Calculations on rhombohedral magnesium germanium nitride [R3m] (-1.5% biaxial strain in the (0001) plane) with PET-MAD-S 1.6 (machine-learned potential) yield a cell volume per atom of 11.7 Å³/atom. Calculations on trigonal TaMo2 intermetallic [P-3m1] with r²SCAN yield a density of electronic states g(E) within roughly 0.2 eV on either side of the Fermi level of 0.481 states/eV per atom, an average electron speed at the Fermi level of 7.355 10⁵ m/s, a modulus of rigidity (Hill average) of 100.4 GPa, a Hill-averaged Young's modulus of 265.7 GPa, a second-order elastic constant C11 of 385.6 GPa and a second-order elastic constant C12 of 173.7 GPa. Calculations on tetragonal yttrium nickel silicide YNi2Si2 [I4/mmm] with GGA-PBEsol yield a ρ × λ parallel to the c axis of 7.658 10⁻¹⁶ Ω m². With GW (G₀W₀@PBEsol), we obtain for zinc-blende boron arsenide a calculated energy band gap of 1.75 eV. In experiments on BAs (F-43m), the band gap is 1.82 eV (zincblende).